DFT results

compound & symmetry & case & functional & remark & result \\
\hline
intermetallic CrAu$_{6}$In & P4/mmm & Co$_{Cr}$ defect, 1 in 4 & HSE06 & not the ground state & density of states within about 0.4 eV of the Fermi energy 0.280 states/eV per atom; spin polarization ratio near the Fermi energy 8.48 %; total magnetization of the cell 15.27 μ_B; highest spin moment of any atom 4.166 μ_B \\
Ag$_{25}$Ge$_{2}$ (silver germanide) & R-3m & far pair & r2SCAN & doubtful & density of states within about 0.4 eV of the Fermi energy 0.224 states/eV per atom; pair interaction energy (negative = attractive) 0.053 eV \\
Ca2Pt3PdSi4 & C222 & neutral Pd-on-Ca antisite, 30-atom cell & SG4 & - & density of states within about 0.4 eV of the Fermi energy 0.431 states/eV per atom \\
Sc$_{5}$Ge$_{3}$ (scandium germanide) & Fmmm & Mn$_{Sc}$ defect (14-fold site), 1 in 20 & r2SCAN & doubtful: the cells may be in different spin or electronic states, so their differences needn't come from the stated change & density of states within about 0.4 eV of the Fermi energy 0.788 states/eV per atom \\
Ge10SiC & Cm & neutral Ge vacancy (site 4 of 10), 36-atom cell & HISS & - & density of states within about 0.4 eV of the Fermi energy 0.168 states/eV per atom \\
ordered Zr$_{0.4}$Ti$_{0.6}$C & R-3m & neutral V$_{Ti}$ defect (site 2 of 2), 40-atom cell & SOGGA & - & density of states within about 0.4 eV of the Fermi energy 0.269 states/eV per atom \\
TaW$_{2}$CN$_{2}$ & P3m1 & neutral V$_{N}$ defect (next to 3 Ta and 3 W), 24-atom cell & r2SCAN & - & density of states within about 0.4 eV of the Fermi energy 0.283 states/eV per atom \\
LiRhGa2 & Fm-3m & Fe substituting for Rh, 1 in 8 & r2SCAN & - & density of states within about 0.4 eV of the Fermi energy 0.363 states/eV per atom; spin polarization ratio near the Fermi energy -4.90 %; highest spin moment of any atom 2.385 μ_B \\
Zr$_{4}$Ni$_{7}$Ge$_{6}$ (zirconium nickel germanide) & Im-3m & - & PBEsol & - & density of states within about 0.4 eV of the Fermi energy 0.769 states/eV per atom \\
Ni5Al3 & Cmmm & Ag substituting for Ni (next to 6 Al and 7 Ni), 1 in 20 & r2SCAN & - & density of states within about 0.4 eV of the Fermi energy 0.456 states/eV per atom \\
intermetallic Ca$_{3}$Ru$_{4}$Ga$_{4}$ & I-43m & neutral Ca$_{Ru}$ defect, 33-atom cell & PBEsol & - & density of states within about 0.4 eV of the Fermi energy 0.612 states/eV per atom \\
antiperovskite La$_{3}$InO & Pm-3m & neutral V$_{La}$ defect, 40-atom cell & HISS & - & density of states within about 0.4 eV of the Fermi energy 0.450 states/eV per atom \\